{"compound": "ZnInAsTe", "space_group": "R3m, rhombohedral", "system": "(11-20) surface, 6.4 Å thick layer", "method": "HSE06", "calculated VBM–CBM gap [eV]": 1.41}
{"compound": "TiNb₂Mo₆", "space_group": "P-1, triclinic", "system": "(010) surface, 13.3 Å thick layer", "method": "PBEsol", "surface formation energy [J/m²]": 2.87}
{"compound": "Rb₂ZnGe", "space_group": "Cmcm, orthorhombic", "method": "PBEsol", "me* [mₑ]": 0.21}
{"compound": "La₆RuIr₂Rh", "space_group": "R3, rhombohedral", "system": "neutral missing Ir atom (next to 6 La and 1 Rh), supercell size: 30 atoms", "method": "r²SCAN", "near-Fermi-level density of states (DOS, window half-width ≈ 0.4 eV) [states/eV per atom]": 0.598}
{"compound": "Cd₃Zn₄O₇", "space_group": "Cm, monoclinic", "system": "Cu incorporated on the Zn sublattice (site 3 of 4), substituted fraction x = 1/12", "method": "BEEF-vdW", "remark": "doubtful: it includes the strain energy of another functional's geometry", "substitution energy E_sub [eV]": 2.43}
{"compound": "Y₆Rh₅Pd", "space_group": "Cmmm, orthorhombic", "system": "(010) surface, 14.4 Å thick layer", "method": "r²SCAN", "workfunction [eV]": 3.48}
{"compound": "Ta₇Se₁₂", "space_group": "C2/m, monoclinic", "system": "2D form, 1 layer thick", "method": "rVV10", "calculated VBM–CBM gap [eV]": 0.00}
{"compound": "orthorhombic perovskite calcium hafnium sulfide", "system": "Zr incorporated on the Hf sublattice, substituted fraction x = 1/8", "method": "DD-r2SCANH", "calculated widest band gap in the vicinity of the Fermi level [eV]": 2.496, "calculated energy of the lowest unoccupied state relative to the highest occupied state [eV]": 2.496}
{"compound": "Pt₇Ag₆", "space_group": "R-3m, rhombohedral", "method": "r2SCAN+SOC", "remark": "doubtful: it includes the strain energy of another functional's geometry", "E_f [eV/atom]": 0.00}
{"compound": "Bi₂CN₁₇", "space_group": "P1, triclinic", "system": "long dopant–dopant distance", "method": "MS-PBEl", "total spin magnetic moment of the cell [μ_B]": 2, "largest single-site spin moment (m_max) [μ_B]": 0.368}
{"compound": "Cs2SrZn2Se4", "space_group": "C2/m", "method": "PBEsol", "volume [Å³/atom]": 30.2}
{"compound": "FeBi₂HfO₆", "space_group": "P2₁/c, monoclinic", "system": "Sn incorporated on the Bi sublattice, substituted fraction x = 1/8", "method": "PBEsol", "calculated widest band gap in the vicinity of the Fermi level [eV]": 0.820, "calculated energy of the lowest unoccupied state relative to the highest occupied state [eV]": 0.000}
{"compound": "K₂ScTlI₆", "space_group": "R3, rhombohedral", "method": "HSE06", "calculated widest band gap in the vicinity of the Fermi level [eV]": 3.322, "calculated energy of the lowest unoccupied state relative to the highest occupied state [eV]": 3.322}
{"compound": "ScGe₂ (scandium digermanide)", "space_group": "C2/c, monoclinic", "system": "neutral missing Sc atom, 48-atom supercell, Ge-rich conditions", "method": "r²SCAN", "formation energy [eV]": 2.13}
{"compound": "Ca₂IrAgC", "space_group": "P4/mmm, tetragonal", "system": "neutral missing C atom, 30-atom cell, chemical potentials of the pure elements", "method": "r2SCAN+SOC", "remark": "doubtful: it includes the strain energy of another functional's geometry", "formation energy [eV]": 1.22}
{"compound": "Na₂NiVF₇", "space_group": "Imma, orthorhombic", "system": "neutral missing Ni atom, supercell size: 44 atoms", "method": "HSE06", "remark": "not the ground state; doubtful", "calculated widest band gap in the vicinity of the Fermi level [eV]": 0.899}